DFT results

Within HSE06 + Boltzmann transport with a constant mean free path, MoNiP2 [P63/mmc] (r2SCAN structure) (remark: not checked against measurements) is found to have a transverse ordinary magnetoresistance Δρ/ρ_0 (three-axis mean, B × mean free path = 100 T·nm) of 1.4 %, a transverse ordinary magnetoresistance Δρ/ρ_0 (three-axis mean, B × mean free path = 1000 T·nm) of 65 %, an orbital magnetoresistance with field parallel to current (average of three axes, B times mean free path = 100 T nm) of 0.66 % and an orbital magnetoresistance with field parallel to current (average of three axes, B times mean free path = 1000 T nm) of 12 %.
Within LAK + Boltzmann transport with a constant mean free path, La3Sn7 [No. 65] (crystal structure from r2SCAN, cell edges a, c, b in order of increasing length) (remark: not checked against measurements) is found to have a transverse ordinary magnetoresistance Δρ/ρ_0 (three-axis mean, B × mean free path = 100 T·nm) of 7.5 %, a transverse ordinary magnetoresistance Δρ/ρ_0 (three-axis mean, B × mean free path = 1000 T·nm) of 130 %, an orbital magnetoresistance with field parallel to current (average of three axes, B times mean free path = 100 T nm) of 3.8 % and an orbital magnetoresistance with field parallel to current (average of three axes, B times mean free path = 1000 T nm) of 44 %.
LiSn [No. 10] (DFT-r2SCAN optimised structure, b_0 < a_0 < c_0) was studied in LAK + Boltzmann transport with a constant mean free path (remark: not checked against measurements), where its transverse ordinary magnetoresistance Δρ/ρ_0 (three-axis mean, B × mean free path = 100 T·nm) equals 2.9 %, its transverse ordinary magnetoresistance Δρ/ρ_0 (three-axis mean, B × mean free path = 1000 T·nm) equals 55 %, its orbital magnetoresistance with field parallel to current (average of three axes, B times mean free path = 100 T nm) equals 1.5 % and its orbital magnetoresistance with field parallel to current (average of three axes, B times mean free path = 1000 T nm) equals 29 %.
Within r²SCAN+SOC + Boltzmann transport with a constant mean free path, A15 V3Sb (r2SCAN-optimized geometry) (remark: not checked against measurements) is found to have a transverse ordinary magnetoresistance Δρ/ρ_0 (three-axis mean, B × mean free path = 100 T·nm) of 4.7 %, a transverse ordinary magnetoresistance Δρ/ρ_0 (three-axis mean, B × mean free path = 1000 T·nm) of 110 %, an orbital magnetoresistance with field parallel to current (average of three axes, B times mean free path = 100 T nm) of 1.5 % and an orbital magnetoresistance with field parallel to current (average of three axes, B times mean free path = 1000 T nm) of 20 %.
Within r²SCAN+SOC + Boltzmann transport with a constant mean free path, LaRh3Si2 [No. 191] (r2SCAN-optimized geometry) (remark: not checked against measurements) is found to have a transverse ordinary magnetoresistance Δρ/ρ_0 (three-axis mean, B × mean free path = 100 T·nm) of 1.3 %, a transverse ordinary magnetoresistance Δρ/ρ_0 (three-axis mean, B × mean free path = 1000 T·nm) of 26 %, an orbital magnetoresistance with field parallel to current (average of three axes, B times mean free path = 100 T nm) of 0.60 % and an orbital magnetoresistance with field parallel to current (average of three axes, B times mean free path = 1000 T nm) of 12 %.
YRhB4 [No. 55] (r2SCAN-relaxed structure, c < a < b) was studied in r²SCAN + Boltzmann transport with a constant mean free path (remark: not checked against measurements), where its transverse ordinary magnetoresistance Δρ/ρ_0 (three-axis mean, B × mean free path = 100 T·nm) equals 1.5 %, its transverse ordinary magnetoresistance Δρ/ρ_0 (three-axis mean, B × mean free path = 1000 T·nm) equals 62 %, its orbital magnetoresistance with field parallel to current (average of three axes, B times mean free path = 100 T nm) equals 0.58 % and its orbital magnetoresistance with field parallel to current (average of three axes, B times mean free path = 1000 T nm) equals 12 %.
Within LAK + Boltzmann transport with a constant mean free path, LaRh3Ga2 [P6/mmm] (r2SCAN structure) (remark: not checked against measurements) is found to have a transverse ordinary magnetoresistance Δρ/ρ_0 (three-axis mean, B × mean free path = 100 T·nm) of 1.3 %, a transverse ordinary magnetoresistance Δρ/ρ_0 (three-axis mean, B × mean free path = 1000 T·nm) of 28 %, an orbital magnetoresistance with field parallel to current (average of three axes, B times mean free path = 100 T nm) of 0.71 % and an orbital magnetoresistance with field parallel to current (average of three axes, B times mean free path = 1000 T nm) of 12 %.
Within r²SCAN+SOC + Boltzmann transport with a constant mean free path, antiperovskite La3InN [No. 221] (r2SCAN-optimized geometry) (remark: not checked against measurements; without dispersion, so weakly bound layers or chains may lie too far apart) is found to have a transverse ordinary magnetoresistance Δρ/ρ_0 (three-axis mean, B × mean free path = 100 T·nm) of 1.2 %, a transverse ordinary magnetoresistance Δρ/ρ_0 (three-axis mean, B × mean free path = 1000 T·nm) of 22 %, an orbital magnetoresistance with field parallel to current (average of three axes, B times mean free path = 100 T nm) of 0.34 % and an orbital magnetoresistance with field parallel to current (average of three axes, B times mean free path = 1000 T nm) of 3.3 %.
β-WB [No. 63] (r2SCAN-relaxed structure, c < a < b) was studied in HSE06 + Boltzmann transport with a constant mean free path (remark: not checked against measurements), where its transverse ordinary magnetoresistance Δρ/ρ_0 (three-axis mean, B × mean free path = 100 T·nm) equals 0.81 %, its transverse ordinary magnetoresistance Δρ/ρ_0 (three-axis mean, B × mean free path = 1000 T·nm) equals 25 %, its orbital magnetoresistance with field parallel to current (average of three axes, B times mean free path = 100 T nm) equals 0.46 % and its orbital magnetoresistance with field parallel to current (average of three axes, B times mean free path = 1000 T nm) equals 15 %.
Within r²SCAN + Boltzmann transport with a constant mean free path, anti-ThCr2Si2-type La2BiO2 (r2SCAN-optimized geometry) (remark: not checked against measurements) is found to have a transverse ordinary magnetoresistance Δρ/ρ_0 (three-axis mean, B × mean free path = 100 T·nm) of 0.69 %, a transverse ordinary magnetoresistance Δρ/ρ_0 (three-axis mean, B × mean free path = 1000 T·nm) of 23 %, an orbital magnetoresistance with field parallel to current (average of three axes, B times mean free path = 100 T nm) of 0.27 % and an orbital magnetoresistance with field parallel to current (average of three axes, B times mean free path = 1000 T nm) of 4.9 %.
Y4Co3Ga16 [P4/mmm] (r2SCAN structure) was studied in r²SCAN + Boltzmann transport with a constant mean free path (remark: not checked against measurements), where its transverse ordinary magnetoresistance Δρ/ρ_0 (three-axis mean, B × mean free path = 100 T·nm) equals 2.3 %, its transverse ordinary magnetoresistance Δρ/ρ_0 (three-axis mean, B × mean free path = 1000 T·nm) equals 76 %, its orbital magnetoresistance with field parallel to current (average of three axes, B times mean free path = 100 T nm) equals 1.6 % and its orbital magnetoresistance with field parallel to current (average of three axes, B times mean free path = 1000 T nm) equals 29 %.
CaBe2Ge2-type YIr2Si2 (r2SCAN-optimized geometry) was studied in r²SCAN+SOC + Boltzmann transport with a constant mean free path (remark: not checked against measurements), where its transverse ordinary magnetoresistance Δρ/ρ_0 (three-axis mean, B × mean free path = 100 T·nm) equals 1.1 %, its transverse ordinary magnetoresistance Δρ/ρ_0 (three-axis mean, B × mean free path = 1000 T·nm) equals 32 %, its orbital magnetoresistance with field parallel to current (average of three axes, B times mean free path = 100 T nm) equals 0.21 % and its orbital magnetoresistance with field parallel to current (average of three axes, B times mean free path = 1000 T nm) equals 5.2 %.